At the r2SCAN+rVV10 level, a shorted capacitor of polar (Pca21) ZrO2 (001) between W-ended WN(0001) electrodes (8 cation planes thick, NiAs-type WN strained to fit the film, abrupt single-domain model, polarization counted from cubic fluorite, planes counted from the interface that the polarization points away from) (remark: not checked against measurements; the electrode is strained by up to 6.8%) shows an out-of-plane polar cation–anion displacement in cation layer 2 of 0.26 Å, an out-of-plane polar cation–anion displacement in cation layer 3 of 0.29 Å, an out-of-plane polar cation–anion displacement in cation layer 4 of 0.29 Å, an out-of-plane polar cation–anion displacement in cation layer 5 of 0.30 Å, an out-of-plane polar cation–anion displacement in cation layer 6 of 0.30 Å and an out-of-plane polar cation–anion displacement in cation layer 7 of 0.30 Å.

According to HSE06-D3(BJ)//r2SCAN+rVV10 with a CCSD(T) cluster correction, the reaction SnH4(g) + H* → SnH3* + H2(g) (exchange with a surface group; the two bonds swap partners) at a surface Ge atom on Ge(111) surface with H termination (1.25 nm² cell) (remark: not checked against measurements) has a binding energy before reaction (negative if bound) of -0.25 eV.